Simulation summary

Li3SrNb4O12 in Im-3, neutral Sr-on-Li antisite, 40-atom cell by r²SCAN+rVV10 → electronic DOS in a window of about ±0.4 eV centered on the Fermi energy 0.178 states/eV per atom
Ca3Mg2Au3 intermetallic in P-31m, Va(Ca)^0, 48-atom cell by HISS → electronic DOS in a window of about ±0.4 eV centered on the Fermi energy 0.416 states/eV per atom
SrSnS2 (strontium tin sulfide) in Pmn21 by LDA (VWN) → calculated width of the largest electronic gap close to E_F 0.824 eV, calculated HOMO-LUMO energy gap ΔE_HL 0.824 eV
ScSH (11-20) surface in P-6m2, 3.5 Å film by HSE03 → ionization potential (IP) 6.62 eV
MnAl2 intermetallic in Fddd, Va(Al)^0, 24-atom cell by r2SCAN → mean outward NN displacement Δr around the defect -0.091 Å, largest displacement of a host atom 0.424 Å
Na2TiO3 in C2/c, (001) surface, 5.0 Å film by r2SCAN → ionization potential (IP) 4.86 eV
Ca2Ru3O8 (calcium ruthenium oxide) in C2/m, (110) slab, 9.9 Å film by HSE03 → highest spin moment of any atom 1.322 μ_B
Cd6SSe2Te3 in C222, Va(Se)^0, 24-atom cell, from the pure elements by r²SCAN+SOC (remark: doubtful: it includes the strain energy of another functional's geometry) → defect formation energy 2.91 eV
SnSi2Ge3 in P63mc, neutral Si-on-Ge antisite (next to 3 Si and 1 Sn), 36-atom cell, from the pure elements by PBEsol → defect formation energy 0.07 eV
ScZrPtPd in F-43m, (110) surface, 9.3 Å film by r2SCAN → average nearest-neighbor distance ⟨d_NN⟩ 2.716 Å, film thickness t from the outermost nuclear positions 7.320 Å, shortest interatomic distance d_min 2.656 Å
Sr2MnGe2O7 in P-421m, P substituting for O (site 2 of 3), 1 in 28 by r²SCAN+rVV10 → total magnetization of the cell 19 μ_B, highest spin moment of any atom 4.166 μ_B
Ta6Nb intermetallic in R-3 by r2SCAN → average volume per atom 18.0 Å³ per atom
HfZrPtTe6 (hafnium zirconium platinum telluride) in P3m1, Va(Te)^0 (site 4 of 6), 36-atom cell by r²SCAN+D3(BJ) → electronic DOS in a window of about ±0.4 eV centered on the Fermi energy 0.301 states/eV per atom
BaMg7Al5 in Cm, neutral Al interstitial, 26-atom cell by HSE06 → electronic DOS in a window of about ±0.4 eV centered on the Fermi energy 0.324 states/eV per atom
HfFeRhAl in F-43m, (110) surface, 6.5 Å film by HSE06 → magnetic moment 0.40 μ_B/atom
Ag3BiSe4 (silver bismuth selenide) in C2/m, Sb(Se) (next to 4 Ag and 2 Bi), 1 in 16 by PET-MAD-S 1.6 (machine-learned potential) → energy of substitution 0.63 eV
Zr2MnCu intermetallic in P4/mmm, (110) slab, 4.5 Å film by PBEsol (remark: doubtful) → magnetic moment 0.12 μ_B/atom
Ca3Mg2Al7 intermetallic, slab cut parallel to the (100) plane, about 14 Å thick (on the ordered crystal's own axes), with Ga for the outermost Al by SCAN+rVV10 → calculated electronic band gap 0.00 eV
Ta3In intermetallic in P4/mmm, (110) slab, 12.1 Å film by PBEsol → surface energy σ 2.13 J/m^2
Sc3Zn2In intermetallic in P4/mmm, (110) slab, 11.7 Å film by r²SCAN+SOC → calculated electronic band gap 0.00 eV
MgCdSSe in Pm by HSE06 → length of lattice vector a 5.897 Å, unit cell dimension b 4.180 Å, unit-cell parameter c 8.361 Å
Ga8As7Sb in Pm, Si(Ga) (site 3 of 8), 1 in 16 by r2SCAN → length of lattice vector a 9.579 Å, unit cell dimension b 4.092 Å, unit-cell parameter c 9.587 Å, average distance from the impurity site to the 4 nearest atoms 2.398 Å, volume change per atom 0.015 %
La2Cu4Zn3Ga intermetallic in P-4m2, Va(Zn)^0 (4-fold site), 30-atom cell, from the pure elements by PET-MAD-S 1.6 (machine-learned potential) → defect formation energy 1.26 eV
lithium orthoniobate in I-43m, Zn(Nb), 1 in 4 by optPBE-vdW → total magnetization of the cell 3 μ_B, highest spin moment of any atom 0.487 μ_B